First-principles data

Calculations on Al1 C1 Nb1 Ti1 [P-3m1, no. 164] with r²SCAN yield a V/N of 14.2 Å³/atom.

With PBEsol, we obtain for wurtzite-stannite Cu2ZnGeS4 a V/N of 18.1 Å³/atom.

Calculations on Ta2Ag [Fmmm] with r²SCAN yield a N(E) within ~0.2 eV of EF of 0.629 states/eV per atom, an average Fermi velocity of 4.663 10⁵ m/s, a G_VRH of 57.23 GPa, a Young's modulus (Voigt–Reuss–Hill average) of 154.2 GPa, a Poisson's ratio from the Hill-averaged bulk and shear moduli of 0.347 and a longitudinal acoustic velocity (polycrystalline average) of 4.082 km/s.

With TASK, we obtain for C1 N2 Na2 [C2/m, no. 12] (remark: doubtful) a reciprocal of the direction-averaged inverse hole effective mass of 2.434 mₑ.

Calculations on Fe1 P1 Ta1 [Pnma, no. 62] with PBEsol yield a N(E) within ~0.4 eV of EF of 0.428 states/eV per atom.

Calculations on ordered Si0.5Sn0.5 [P6_3mc, no. 186] with PBEsol yield an absorption edge at α = 10 μm⁻¹ of 1.641 eV, a R(589 nm) of 47.25 %, a RI at 589 nm of 5.079, an imaginary refractive index (589 nm) of 1.250, a RI at 193 nm of 0.675 and an imaginary refractive index (193 nm) of 2.272.

With PET-MAD-S 1.6 (machine-learned potential), we obtain for C4 Hf5 O1 [R-3m, no. 166] (-2% uniaxial strain along [11-20]) a strain energy of 5.753 meV atom⁻¹ and an applied uniaxial stress (σ > 0 for tension) of -7.380 GPa.

Calculations on Ir2 Sn1 [Pnma, no. 62] with r²SCAN yield an E_f of 0.03 eV per atom.

Calculations on Sr2CN2F2 [P-3m1] with PET-MAD-S 1.6 (machine-learned potential) (remark: without LO-TO splitting) yield a highest-frequency Γ mode without LO–TO splitting of 2066 cm^-1.

Calculations on MgCu2-type PuAl2 with HSE06 (remark: not the ground state) yield a computed bandgap of 0.00 eV. Experiment gives it a band gap of 0 eV (MgCu2 type, metallic, no gap).

With rev-vdW-DF2, we obtain for Cu1 F6 Li2 Mg1 [P4/mmm, no. 123] a N(E) within ~0.2 eV of EF of 0.162 states/eV per atom, a spin polarization near EF of -60.81 % and a maximum spin magnetic moment on a single atom of 0.638 μ_B.

Calculations on B3 Ga1 N2 Sb2 [Pm, no. 6] with rev-vdW-DF2 yield an average distance from the B site to its first coordination shell of 1.566 Å.

With LDA, we obtain for TiVHf2S8 [P-3m1] a computed bandgap of 0.00 eV.

With MACE-MPA-0 (machine-learned potential), we obtain for Co2Pt3Ni2 [Cm] an incompressibility of 228 GPa.

With TASK, we obtain for Hg3ZnS3Te [Pm] an electron effective mass of 0.07 mₑ.

Calculations on Cs2 S3 Si1 [C2/m, no. 12] with PBEsol yield a computed Eg (direct) of 2.959 eV.